the gas-phase ligand exchange Al(CH3)2Cl + Al(N(CH3)2)3 → Al(N(CH3)2)(CH3)Cl + Al(N(CH3)2)2(CH3) was studied in PBE0-D3(BJ)//ωB97X-D3(BJ) (remark: not checked against measurements), where its reaction enthalpy at 298 K equals -12.5 kJ/mol. Within r²SCAN-D4//ωB97X-D3(BJ), the gas-phase dissociation SnMe3(NiPr2) → SnMe3 + NiPr2 (remark: not checked against measurements) is found to have a bond dissociation energy at 0 K of 2.34 eV.